Sn2Si4C5Ge [Cm]; DFT-r2SCAN; cell length a 12.64 Å; lattice constant b 3.342 Å; lattice parameter c 8.067 Å